Computed values

With DD-PBE0 on HSE06 geometries, we obtain for an aluminum-for-silicon substitution neighboring a beryllium-for-silicon substitution in 4H-silicon carbide (4H polytype, charge -1, spin 1, on the hexagonal site of Si and the hexagonal site of Si, about C1 symmetry, nucleus: C with 2 Si at 1.84 to 1.85 Å, 1 Be at 1.85 Å and 1 Al at 2.00 Å, 3.2 Å from the atom with the most spin) (remark: the ground state is unsure) an isotropic ¹³C hyperfine coupling constant of 19.5 MHz, a ¹³C anisotropic hyperfine parameter b (A∥ = a + 2b) of 16.4 MHz and a Voronoi atomic spin population ρ of 0.397 electrons.